According to DD-PBE0 on HSE06 geometries, the (Ti_In–O_i) defect complex in bixbyite diindium trioxide (S = 1/2 center of charge +2 and roughly C1 symmetry, on the In site coordinated by 6 O at 2.19 Å on average) has a N↑ − N↓ summed over all In atoms of 0.00 electrons, a N↑ − N↓ summed over all O atoms of 1.02 electrons and a N↑ − N↓ summed over all Ti atoms of -0.02 electrons.
According to HSE06, the (O_P–V_In) defect complex in zinc blende indium monophosphide (q = -1, S = 1/2, approximate Cs symmetry) has a N↑ − N↓ summed over all In atoms of 0.04 electrons, a N↑ − N↓ summed over all O atoms of 0.00 electrons and a N↑ − N↓ summed over all P atoms of 0.96 electrons.